ordered Pd₃Te₀.₅Se₃.₅ (Cm, monoclinic); r2SCAN+rVV10; lattice parameter a: 22.54 angstrom; cell length b: 3.797 angstrom; lattice constant c: 6.546 angstrom; density: 7.861 g/cc; mean nearest-neighbour (NN) spacing: 2.492 angstrom; β (conventional cell): 95.77 °